Simulation summary

| Compound | Space group | System | Theory | Remark | Isotropic ⁶⁹Ga hyperfine coupling a [MHz] | Axial ⁶⁹Ga hyperfine coupling b (A∥ = a + 2b) [MHz] |
|---|---|---|---|---|---|---|
| GaN | - | complex formed by Fe incorporated on the Ga sublattice and P incorporated on the N sublattice, charge -1, spin 2, about Cs symmetry, nucleus: Ga with 4 N at 1.91 to 1.96 Å, 3.14 Å from the atom with the most spin, mean of 2 alike | r²SCAN on HSE06 geometries | the isotropic part lacks core polarization; in a test radical the isotropic part was over 25% off the all-electron value | 16.4 | 0.86 |
| β-Ga$_2$O$_3$ | C2/m | complex formed by Al incorporated on the Ga sublattice and Ti incorporated on the Ga sublattice, charge 0, spin 1/2, on the Ga site with 6 O at a mean 2.00 Å and the Ga site with 6 O at a mean 2.00 Å, about C1 symmetry, nucleus: Ga with 6 O at 1.93 to 2.08 Å, 3.08 Å from the atom with the most spin | DD-PBE0 on HSE06 geometries | rough, as it's sensitive to the k-mesh; the isotropic part lacks core polarization | 120 | 1.38 |
| GaAs | - | complex formed by N incorporated on the As sublattice and Sn incorporated on the Ga sublattice, charge 0, spin 1/2, about C3v symmetry, nucleus: Ga with 1 N at 2.03 Å and 3 As at 2.47 to 2.52 Å, 2.03 Å from the atom with the most spin, mean of 3 alike | hybrid DFT (HSE06) | the isotropic part lacks core polarization | 30.0 | 3.54 |